Computed values

hydroxyl-terminated wurtzite ZnO(0001) with bridging OH at a surface density of 5.6 nm⁻², surface Zn atom (bonded to 4 O; 1.3 Å below the adsorbate-free surface's top heavy atom; one of 2 alike) beside reacted EtOH (split into C2H5O (on Zn) and H (on O)), at a coverage of 0.92/nm² by r2SCAN+rVV10 (remark: the slab has an unscreened polarization field; other products may be lower) → Zn-O bond length (min) 1.96 Å, longest Zn–O bond length 2.10 Å
bare amorphous InGaZnO4, surface Zn atom (bonded to 3 O; 1.9 Å below the surface's top heavy atom; one of 2 alike) by r2SCAN+rVV10 (remark: one small patch, and a learned potential made the glass) → Zn-O bond length (min) 1.87 Å, longest Zn–O bond length 1.94 Å